Task: estimate the r2SCAN+rVV10 result for wurtzite AlN with Sc on 16.7% of the cation sites, with the dopants confined to every second basal plane (stress-free, Al40Sc8N48 cell) (remark: this method missed its lab check).
Answer: thickness-mode electromechanical coupling coefficient kt² 10.6 %

Task: estimate the r2SCAN+rVV10 result for wz-Al0.75Sc0.25N:Zn,Zr with 8.33% Zn and 8.33% Zr as percentages of all cation sites (fully relaxed, single Al28Sc12Zr4Zn4N48 SQS) (remark: this method missed its lab check).
Answer: thickness-mode electromechanical coupling coefficient kt² 20.5 %

Task: estimate the DFT-PBEsol result for wurtzite GaN with 33.3% In on the cation sublattice (fully relaxed, single Ga32In16N48 SQS) (remark: not checked against measurements).
Answer: thickness-mode electromechanical coupling coefficient kt² 2.3 %

Q: What does DFT (LDA) give for wurtzite GaN with B on 4.17% of the cation sites ((0001) film at +2% biaxial strain, one quasi-random Ga46B2N48 cell) (remark: not checked against measurements)?
A: The thickness-mode electromechanical coupling coefficient kt² is 2.7 %.

Q: What does DFT-PBEsol give for wz-AlN:Zn,Ti with 16.7% Zn and 16.7% Ti as percentages of all cation sites ((0001) epitaxial film, +2% biaxial strain, alloy modeled by one Al32Zn8Ti8N48 SQS) (remark: the same calculation in r2SCAN+rVV10 missed its lab check)?
A: The thickness-mode electromechanical coupling coefficient kt² is 16.9 %.

Q: What does DFT-PBEsol give for GaN in the B4 (wurtzite) structure ((0001) film, equibiaxial strain 0% (tensile positive)) (remark: not checked against measurements)?
A: The thickness-mode electromechanical coupling coefficient kt² is 1.5 %.

Task: estimate the DFT (LDA) result for wurtzite AlN doped with 16.7% Y on the cation sites, with the dopants aligned in continuous columns along the c axis (no external stress, supercell composition Al40Y8N48) (remark: the same calculation in r2SCAN+rVV10 missed its lab check).
Answer: thickness-mode electromechanical coupling coefficient kt² 10.1 %

Q: What does DFT-PBEsol give for wurtzite AlN with 33.3% Sc on the cation sublattice ((0001) epitaxial film, +1% biaxial strain, alloy modeled by one Al32Sc16N48 SQS) (remark: the same calculation in r2SCAN+rVV10 missed its lab check)?
A: The thickness-mode electromechanical coupling coefficient kt² is 31.5 %.

Q: What does hybrid DFT (HSE06) give for wurtzite GaN:Ca (12.5% of cation sites) with compensating N vacancies (4.17% of N sites) (fully relaxed, single Ga42Ca6N46 SQS) (remark: not checked against measurements)?
A: The thickness-mode electromechanical coupling coefficient kt² is 6.3 %.

Task: estimate the DFT-PBEsol result for wurtzite GaN with Sc on 16.7% of the cation sites ((0001) film at 0% biaxial strain, one quasi-random Ga40Sc8N48 cell) (remark: not checked against measurements).
Answer: thickness-mode electromechanical coupling coefficient kt² 4.0 %

Task: estimate the DFT (LDA) result for wz-GaN:Ca,Hf with 8.33% Ca and 8.33% Hf as percentages of all cation sites ((0001) epitaxial film, +2% biaxial strain, alloy modeled by one Ga40Ca4Hf4N48 SQS) (remark: not checked against measurements).
Answer: thickness-mode electromechanical coupling coefficient kt² 7.4 %

Q: What does hybrid DFT (HSE06) give for wurtzite Al0.75Sc0.25N with Ga on 50% of the cation sites (stress-free, one quasi-random Ga24Sc12Al12N48 cell) (remark: the same calculation in r2SCAN+rVV10 missed its lab check)?
A: The thickness-mode electromechanical coupling coefficient kt² is 8.7 %.

Q: What does DFT-PBEsol give for wurtzite Al0.75Sc0.25N with Mg on 12.5% of the cation sites and compensating vacancies on 4.17% of the N sites (stress-free, one quasi-random Al30Sc12Mg6N46 cell) (remark: the same calculation in r2SCAN+rVV10 missed its lab check)?
A: The thickness-mode electromechanical coupling coefficient kt² is 25.7 %.

Task: estimate the DFT (r2SCAN) result for wurtzite ZnO with 25% Be on the cation sublattice ((0001) epitaxial film, -1% biaxial strain, alloy modeled by one Zn36Be12O48 SQS) (remark: not checked against measurements).
Answer: thickness-mode electromechanical coupling coefficient kt² 1.8 %

Task: estimate the DFT (r2SCAN) result for wurtzite Al0.75Sc0.25N with 8.33% Y on the cation sublattice ((0001) epitaxial film, +3% biaxial strain, alloy modeled by one Al32Sc12Y4N48 SQS) (remark: the same calculation in r2SCAN+rVV10 missed its lab check).
Answer: thickness-mode electromechanical coupling coefficient kt² 29.0 %

Task: estimate the DFT-PBEsol result for wz-GaN:Zn,Ti with 16.7% Zn and 16.7% Ti as percentages of all cation sites ((0001) epitaxial film, -2% biaxial strain, alloy modeled by one Ga32Zn8Ti8N48 SQS) (remark: not checked against measurements).
Answer: thickness-mode electromechanical coupling coefficient kt² 0.8 %

Task: estimate the DFT-PBEsol result for wurtzite Al0.67Sc0.33N with 16.7% Y on the cation sublattice ((0001) epitaxial film, +2% biaxial strain, alloy modeled by one Al24Sc16Y8N48 SQS) (remark: the same calculation in r2SCAN+rVV10 missed its lab check).
Answer: thickness-mode electromechanical coupling coefficient kt² 40.3 %

Q: What does r2SCAN+rVV10 give for wz-AlN:Sr,Zr with 25% Sr and 25% Zr as percentages of all cation sites (fully relaxed, single Al24Sr12Zr12N48 SQS) (remark: this method missed its lab check)?
A: The thickness-mode electromechanical coupling coefficient kt² is 16.7 %.

Q: What does DFT-PBEsol give for wurtzite Al0.75Sc0.25N with 16.7% Ga on the cation sublattice ((0001) epitaxial film, +1% biaxial strain, alloy modeled by one Al28Sc12Ga8N48 SQS) (remark: the same calculation in r2SCAN+rVV10 missed its lab check)?
A: The thickness-mode electromechanical coupling coefficient kt² is 18.5 %.

Q: What does DFT-PBEsol give for wurtzite GaN with 25% Sc on the cation sublattice ((0001) epitaxial film, -1% biaxial strain, alloy modeled by one Ga36Sc12N48 SQS) (remark: not checked against measurements)?
A: The thickness-mode electromechanical coupling coefficient kt² is 4.4 %.

Q: What does hybrid DFT (HSE06) give for wurtzite AlN with In on 16.7% of the cation sites, with the dopants confined to every second basal plane (stress-free, Al40In8N48 cell) (remark: the same calculation in r2SCAN+rVV10 missed its lab check)?
A: The thickness-mode electromechanical coupling coefficient kt² is 5.4 %.

Q: What does DFT (LDA) give for wurtzite Al0.75Sc0.25N with Ca on 8.33% of the cation sites and Hf on 8.33% of the cation sites (stress-free, one quasi-random Al28Sc12Hf4Ca4N48 cell) (remark: the same calculation in r2SCAN+rVV10 missed its lab check)?
A: The thickness-mode electromechanical coupling coefficient kt² is 28.9 %.

Q: What does DFT (r2SCAN) give for wurtzite Al0.67Sc0.33N with 4.17% Gd on the cation sublattice (fully relaxed, single Al30Sc16Gd2N48 SQS) (remark: the same calculation in r2SCAN+rVV10 missed its lab check)?
A: The thickness-mode electromechanical coupling coefficient kt² is 20.0 %.

Task: estimate the DFT (LDA) result for wurtzite AlN with Zn on 8.33% of the cation sites and Zr on 8.33% of the cation sites ((0001) film at +3% biaxial strain, one quasi-random Al40Zn4Zr4N48 cell) (remark: the same calculation in r2SCAN+rVV10 missed its lab check).
Answer: thickness-mode electromechanical coupling coefficient kt² 23.0 %